DFT results

According to PBEsol, Ni2AuCuIn8 (P422) has a lowest optical phonon at the zone centre (negative if imaginary) of 55.12 cm⁻¹.